Simulation summary

Formula & Space group & System & Functional & Remark & Result \\
\hline
amorphous In-Ga-Zn oxide (In:Ga:Zn = 1:1:4) & - & Ga atom (with a share of the trapped electrons; neighbours O at 1.81, 1.87 and 1.88 Å; nearest metal Ga at 2.71 Å; 1.64 Å from the defect) at an O vacancy (charge 0; the missing O was bonded to 2 Ga and 1 Zn; nearest metals Ga at 1.4 Å, Ga at 1.6 Å, Zn at 1.7 Å, Ga at 3.1 Å and Ga at 3.5 Å) & LAK ΔSCF on r2SCAN geometries & not checked against measurements; a learned potential made the glass & Ga 2p chemical shift in binding energy, referenced to the average of all Ga sites in the defect-free film -0.23 eV \\
gas-phase abstraction MoH2Cp2 + Cl → MoHCp2 + HCl & - & - & ωB97X-D3(BJ) & - & Mo Hirshfeld charge (first product) 0.36 e; distance between the newly bonded Cl and H atoms in the second product 1.28 angstrom; Mayer bond index for the Cl-H bond formed in the second product 0.99; Hirshfeld charge at the Cl center of the second product -0.13 e \\
the gas-phase dissociative ionization e⁻ + MoCl5(OMe2) → MoCl4(OMe2) + Cl⁺ + 2 e⁻ & - & - & r2SCAN-D4//ωB97X-D3(BJ) & not checked against measurements & thermochemical threshold E$_{th}$(0 K) 15.09 eV \\
CaIr2B2 & Fddd & r2SCAN structure, axes a < b < c & LAK & - & mean Fermi velocity v$_{F}$ 5.39 ×10⁵ m/s \\
polar orthorhombic (Pca21) Hf$_{0.5}$Zr$_{0.5}$O$_{2}$ with Lu on 6.25% of the cation sites and compensating vacancies on 1.56% of the O sites & - & 0 GPa, one Hf$_{15}$Zr$_{15}$Lu$_{2}$O$_{63}$ quasirandom supercell, spatially uniform +P to −P switching, cross-plane oxygen motion through Pbcm & HSE06 on r2SCAN+rVV10 geometries & - & calculated band gap (at the transition state) 4.8 eV \\
C49 hafnium disilicide & No. 63 & relaxed using the r2SCAN functional, c the shortest axis and b the longest & r2SCAN + Boltzmann transport with a constant mean free path & this method missed its lab check; so anisotropic that a polycrystal's value can lie far from the mean & initial slope dρ_H/dB of the ordinary Hall resistivity for B ∥ a at 295 K (negative if electron-like) -20.1 ×10⁻¹⁰ m³/C; ordinary Hall coefficient R$_{0}$ at 295 K in a weak field parallel to b (negative for electron-like carriers) -6.44 ×10⁻¹⁰ m³/C; low-field ordinary Hall coefficient R$_{H}$ at 295 K for B ∥ c -21.7 ×10⁻¹⁰ m³/C; 295 K ordinary Hall coeff. (low field, avg. over directions, − for electrons, + for holes) -16.1 ×10⁻¹⁰ m³/C \\
monoclinic hafnium dioxide & No. 14 & substitutional C on the O site, most favourable atomic arrangement for each defect charge & DD-r2SCAN & the supercell may bias an open shell's anisotropy; not checked against measurements & lowest eigenvalue of the elastic dipole tensor in charge state +3, with the Fermi level at the VBM (positive for lattice expansion) -8.0 eV; elastic dipole tensor, middle principal component, q = +3, E$_{F}$ at VBM, positive if the defect expands the lattice 0.6 eV; largest elastic dipole eigenvalue at charge +3, Fermi energy at the valence-band maximum (positive if the lattice expands) 7.4 eV \\
polar orthorhombic (Pca21) HfO2 with Ce on 3.12% of the cation sites & - & stress-free, one quasi-random Hf31CeO64 cell, uniform polarization reversal with the polar and spacer layers swapping roles & HSE06 on r2SCAN+rVV10 geometries & not checked against measurements; may be too low, as this method's own top may lie elsewhere; another path to the same state is lower & ΔE$_{sw}$ (switching barrier) 44.3 meV per formula unit \\
reaction Co(Me-amd)2* → Co(CH3NC(CH3)NCH2)(Me-amd)* + H* on Co(0001) & - & Me-amd: N,N'-dimethylacetamidinate & harmonic transition-state theory on RPBE//rev-vdW-DF2 & - & log10 k$_{b}$ (s⁻¹ per site, unit coverages) at 300 °C 7.4; log10 of the reaction probability per incident gas molecule at 300 °C -21.0 \\
amorphous GaZnO_x (Ga/Zn = 2/1) & - & O atom (bonded to 1 Ga and 3 Zn; 3.76 Å from the defect) at interstitial H (charge +1; as a hydroxyl; nearest metals Ga at 2.2 Å, Ga at 2.3 Å, Ga at 2.6 Å, Ga at 2.8 Å and Ga at 3.4 Å) & r²SCAN & such values missed their lab check; a learned potential made the glass & C_Q(¹⁷O) 3.90 MHz; electric-field-gradient (EFG) asymmetry η 0.25 \\
the reaction SiCl* + H* → HCl* + Si* on W(110) & - & - & rev-vdW-DF2 & not checked against measurements & reaction energy E$_{rxn}$, non-interacting separate adsorbates 1.67 eV \\
Ru$_{2}$Si & No. 62 & single-crystalline, (100) top surface, I ∥ [010], specularity parameter p = 0 at all surfaces & r2SCAN + a Boltzmann size-effect model & not checked against measurements; its bulk resistivity comes from a calculation that missed its lab check & 295 K resistivity of a square nanowire, 5 nm × 5 nm cross-section 40.1 μΩ-cm; 295 K resistivity of a square nanowire, 10 nm × 10 nm cross-section 32.8 μΩ-cm; 295 K resistivity of a square nanowire, 20 nm × 20 nm cross-section 29.2 μΩ-cm \\
amorphous oxide with a metal composition of In:Ga:Zn = 5:1:3 & - & In atom (bonded to 6 O at 2.12 to 2.41 Å), defect-free, melt-quenched sample 3 & r²SCAN & such values missed their lab check, which had only other elements; a learned potential made the glass & ¹¹⁵In quadrupole coupling C_Q (eQV_zz/h) 156 MHz; electric-field-gradient (EFG) asymmetry η 0.79 \\
amorphous SiO$_{2}$ with 4.1 OH/nm² & - & reaction O-H* + Si(nPr)(OMe)3 → O-Si(OMe)3* + C3H8 (first ligand exchange), surface cell area 1.45 nm² & transition-state theory on HSE06-D3(BJ)//r2SCAN+rVV10 & r2SCAN+rVV10 missed its lab check on barriers; one patch of a glass that a learned potential made & base-10 logarithm of the rate constant (s⁻¹) at 100 °C, with the adsorbed state as the initial state -17.3; base-10 logarithm of the rate constant (s⁻¹) at 200 °C, with the adsorbed state as the initial state -10.9; base-10 logarithm of the rate constant (s⁻¹) at 300 °C, with the adsorbed state as the initial state -6.8; base-10 logarithm of the rate constant (s⁻¹) at 400 °C, with the adsorbed state as the initial state -3.9 \\
bare TiN(100) & - & ordered monolayer of the carboxylic acid C5H10O2 (R-COOH → RCOO* + ½ H2, R = butyl), 3.74 molecules per nm², 1 per cell & rev-vdW-DF2 & this kind of calculation missed its lab check & SAM thickness (uncoated surface's top atom to molecules' top atom, H atoms excluded) 5.9 angstrom \\
hexagonal lanthanum(III) oxide & - & H in an interstitial position neighboring the O self-interstitial, charge 0, spin 1/2, about Cs symmetry, nucleus: O with 1 H at 1.47 Å and 4 La at 2.30 to 3.02 Å, part of the defect, 2.02 Å from the atom with the most spin & DD-PBE0 on HSE06 geometries & this charge is never the stable one & isotropic ¹⁷O hyperfine constant A$_{iso}$ -102 MHz; anisotropic ¹⁷O hyperfine coupling constant b (A∥ = a + 2b) -70.9 MHz; eQV_zz/h at the ¹⁷O nucleus -6.93 MHz; site spin magnetisation (Voronoi-cell integration) 0.421 electrons \\
hydroxylated α-Al2O3(0001), with 15.3 bridging OH per nm² & - & Al atom (in C3H8AlO2; bonded to 2 O, and to 3 O of the surface) of the adsorbed product of the step O-AlMe(OiPr)* + H2O → O-Al(OH)(OiPr)* + CH4 (earlier: AlMe2(OiPr) monomer binds at O-H and loses Me as CH4), coverage 0.73 per nm² & PBEsol ΔSCF on r2SCAN+rVV10 geometries & not checked against measurements; the product may have lower forms & Al 2p3/2 core-electron binding energy shift (ΔCEBE) from Al attached to O and 2 C in gaseous (CH3)2AlOCH(CH3)2 -1.83 eV \\
IGZO & No. 10 & Ga on the Zn site neighboring substitutional N on the O site, Ga and Zn ordered in rows, charge +1, spin 1/2, on the O site with 2 Ga and 2 Zn at a mean 2.03 Å, about Cs symmetry, nucleus: Ga with 3 O at 1.86 to 1.91 Å and 1 N at 1.93 Å, part of the defect, 1.93 Å from the atom with the most spin & r2SCAN on HSE06 geometries & - & nuclear quadrupole coupling constant (NQCC) of gallium-69 17.7 MHz; site spin magnetisation (Voronoi-cell integration) -0.008 electrons \\
bare Si(100) slab with p(2×2) dimer buckling & - & Si atom (in C3H9Si; bonded to 3 C, and to Si of the surface) of the adsorbed product of the step SiMe3Cl → SiMe3* + Cl*, surface concentration Γ = 0.85 nm⁻² & PBEsol ΔSCF on r2SCAN+rVV10 geometries & its lab check passed, but had no case like this; the product may have lower forms & Si 2p3/2 binding energy (referenced to the vacuum level of the adsorbate-free surface, calibrated to one measured line) 104.82 eV; Si 2p3/2 binding energy shift relative to the substrate peak 0.48 eV \\
pentatitanium trisilicide & No. 193 & vacancy-mediated Ag diffusion, on the Ti sublattice, in a pair with one Ti vacancy & RPBE on r2SCAN geometries & the same calculation in r2SCAN missed its lab check & activation energy of diffusion at a fixed vacancy concentration 2.32 eV \\
Zn/Sn co-substituted wurtzite AlN with cation-site fractions of 8.33% Zn and 8.33% Sn & - & unstressed, disorder represented by a single Al$_{40}$Zn$_{4}$Sn$_{4}$N$_{48}$ quasirandom cell & GGA-PBEsol & the same calculation in r2SCAN+rVV10 missed its lab check & ε$_{∞}$ perpendicular to c 4.98; ε∞ (E ∥ c) 5.31 \\
the gas-phase dissociative electron attachment e⁻ + Nb(O)H3 → NbH3⁻ + O & - & - & r2SCAN-D4//ωB97X-D3(BJ) & not checked against measurements & thermochemical threshold E$_{th}$(0 K) 6.59 eV \\
the gas-phase ion-pair formation e⁻ + InMe(hfac) → InMe⁺ + hfac⁻ + e⁻ & - & hfac: hexafluoroacetylacetonato & PBE0-D3(BJ)//ωB97X-D3(BJ) & not checked against measurements & thermochemical threshold E$_{th}$(0 K) 6.03 eV \\
(111)-oriented rock-salt MgO/BeO superlattice & - & alternating 2 and 1 cation planes, zero stress & GGA-PBEsol & not checked against measurements; the rock-salt cell is probably only metastable; the rock-salt cell is far from its ideal form & energy with respect to 0.667 rock-salt MgO + 0.333 wurtzite BeO 343.7 meV per formula unit \\